Simulation summary

[r2SCAN meta-GGA] Zr2FeZn3 (space group R-3m): magnetic moment per atom = 0.00 μB/atom
[DFT (PBEsol)] tetragonal RhIr2Fe (space group No. 119): magnetic moment per atom = 0.68 μB/atom
[HISS] rhombohedral ordered EuGa0.5Al0.5 (space group No. 160): magnetic moment per atom = 3.83 μB/atom
[DFT (PBEsol)] monoclinic Mn3MgSeSTe2 (space group No. 6) (remark: not the ground state): magnetic moment per atom = 1.86 μB/atom
[DFT-LDA] trigonal Al2Fe7 (space group No. 164): magnetic moment per atom = 1.39 μB/atom
[r2SCAN+rVV10] SrCr2C2 (space group I4/mmm): magnetic moment per atom = 0.76 μB/atom
[DFT (PBEsol)] orthorhombic FeMgO4 (space group No. 30): magnetic moment per atom = 0.33 μB/atom
[HSE06 hybrid DFT] cubic SnZnCo2 (space group No. 225), +2.4% biaxial strain in the (110) plane, other dimensions held: magnetic moment per atom = 0.88 μB/atom
[r2SCAN meta-GGA] CdCo3Ge2 (space group P6/mmm): magnetic moment per atom = 0.54 μB/atom
[vdW-DF2] LuMn2Sb2 (space group P-3m1): magnetic moment per atom = 0.00 μB/atom
[r2SCAN meta-GGA] triclinic InMnAgTe3 (space group No. 1), +3% biaxial strain in the (100) plane: magnetic moment per atom = 0.00 μB/atom
[DFT (PBEsol)] monoclinic Ga2NiRh3 (space group No. 10), on the lattice of Rh3PtGa2: magnetic moment per atom = 0.05 μB/atom